Compound & Space group & Case & Theory & Remark & Result \\
\hline
HfSc$_{2}$BaO$_{6}$ & P4/mmm & - & DFT-PBEsol & - & heat of formation -2.98 eV per atom \\
Zn$_{4}$CdAu$_{2}$Ni & R$\bar{3}$m & - & MACE-MPA-0 (machine-learned potential) & - & C11 155.2 GPa; C12 94.72 GPa; C13 70.74 GPa; C33 138.4 GPa; C44 7.90 GPa \\
Hg$_{3}$Te$_{2}$S & P$\bar{3}$m1 & using the In$_{3}$Te$_{2}$S cell parameters & DFT (LDA) & doubtful & DOS near E$_{F}$ (about ±0.2 eV) 0.529 states/eV per atom \\
divanadium pentasulfide (V$_{2}$S$_{5}$) & Cmmm & under 1.5 GPa pressure & DFT-PBE & - & volume per atom 21.5 Å3/atom \\